{"formula": "first intermediate in the aqueous cleavage of the Zr-O bond of ZrF3-OSi(OH)3 (a cluster model of a silicate of Zr) by F⁻", "case": "3 further explicit waters, etchant at 1 mol/L, a path on which the metal first binds the new group; at this point: with the bond whole and a new group other than water on the metal", "xc": "B3LYP-D4/C-PCM", "Zr-O distance (bond to the leaving group) [Å]": 2.028}
{"formula": "TS2 structure for aqueous-phase Zr–O scission of Zr(OH)3-OZr(OH)3 (a molecular model of ZrO2) by the H2PO4⁻ anion", "case": "3 further explicit waters, etchant at 1 mol/L, a path on which the metal first binds the new group; at this point: H transfer", "xc": "B3LYP-D4/C-PCM", "Zr-O distance (bond to the leaving group) [Å]": 2.389, "magnitude of the imaginary frequency [cm-1]": 524}